Within r²SCAN, a neutral Sr vacancy in SrMgAl3 (I-4m2) (45-atom cell) is found to have a mean outward relaxation of the nearest neighbours around the defect of -0.023 Å and a maximum atomic displacement in the host lattice of 0.043 Å. A neutral As vacancy (site 1 of 2) in Ga5N2As3 (C2) (30-atom cell) was studied in r²SCAN, where its mean outward relaxation of the nearest neighbours around the defect equals -0.186 Å and its maximum atomic displacement in the host lattice equals 0.561 Å. Within r²SCAN, Pd_{Te}^0 (site 3 of 3) in Pt3PdTe8 (C2/m) (36-site supercell) (remark: doubtful: the cell, or its vacuum, may be too small for this result) is found to have a mean outward relaxation of the nearest neighbours around the defect of -0.090 Å and a maximum atomic displacement in the host lattice of 0.634 Å. Within HSE, Vac_{P}^0 in KBPO4F (Cc) (48-site supercell) is found to have a mean outward relaxation of the nearest neighbours around the defect of -0.272 Å and a maximum atomic displacement in the host lattice of 1.612 Å.